[r2SCAN+rVV10] V2Sn2S7Se (P3m1), at 1 GPa: net spin moment = 0.17 μB per atom
[SevenNet-l3i5 (machine-learned potential)] NiAl2Cu3 (Pmmm): wavenumber of the lowest-lying optical phonon at the Brillouin zone centre (negative if imaginary) = 106.5 1/cm